| Formula | Space group | Functional | Volume [Å³/atom] |
|---|---|---|---|
| chromium ditelluride (CrTe$_{2}$) | Pa$\bar{3}$ | TM | 23.1 |
| Cd$_{3}$HgSe$_{4}$ | Pm$\bar{3}$m | SevenNet-0 (machine-learned potential) | 24.1 |